| Crystal | Space group | Functional | Bulk modulus K [GPa] |
|---|---|---|---|
| Cd3Sn2S3Te2 | R3m | PET-OMAD-S (machine-learned potential) | 59 |